DFT results

| compound | symmetry | case | theory | remark | result |
|---|---|---|---|---|---|
| NbRuSb half-Heusler(1 1 0) surface | - | 6.6 Å film | DFT-PBE | - | surface energy 1.82 J/m2 |
| Ag-In-Sn compound Ag<sub>3</sub>In<sub>3</sub>Sn<sub>2</sub> | P3m1 | - | DFT-PBE | - | density of states within about 0.4 eV of the Fermi level 0.398 states/eV per atom |
| GeSi2N4 | P21/m | (010) surface, 7.4 Å film | revPBE | - | theoretical band gap 1.13 eV |
| gamma′-Cu<sub>3</sub>Al(1 0 0) surface | - | 4.2 Å film | DFT (LDA) | - | density of states within about 0.2 eV of the Fermi level 0.420 states/eV per atom |
| YHo<sub>3</sub>N<sub>4</sub> (yttrium holmium nitride) | Pm-3m | - | DFT-PBE | - | largest spin moment on one atom 3.869 μB |
| MoCr<sub>2</sub>Si<sub>6</sub> (molybdenum chromium silicide) | C222 | (0 0 1) slab, 12.9 Å film | DFT-PBE | doubtful | surface energy 1.89 J/m2 |
| 2H-PbI2 | P-3m1 | sheet, 3 layers | r2SCAN+D3(BJ) | - | mean distance to the nearest neighbour 3.243 Å; height between the outermost atoms 17.97 Å; mean spacing of the layers 7.105 Å |
| ordered In<sub>0.5</sub>GaAl<sub>0.5</sub>O<sub>3</sub> | R3 | lead dopant on an indium site, 1 in 4 | PW91 | - | net spin moment of the cell 0.926 μB; largest spin moment on one atom 0.209 μB |
| Bi<sub>3</sub>SbTe<sub>6</sub> | Cm | 2D form, 1 layer | DFT-HSE06 | - | ionization energy 5.58 eV |
| ordered Sn<sub>0.75</sub>Si<sub>0.25</sub>O<sub>2</sub> | P2/m | - | MACE-MPA-0 (machine-learned potential) | - | formation energy -1.97 eV/atom |
| fluorite calcium fluoride | - | sulfur dopant on a fluorine site, 1 in 32 | RPBE | doubtful: it includes the strain energy of another functional's geometry | substitution energy 6.83 eV |
| HfPtSe<sub>4</sub> (hafnium platinum selenide) | P-3m1 | - | rev-vdW-DF2 | - | density of states within about 0.4 eV of the Fermi level 0.143 states/eV per atom |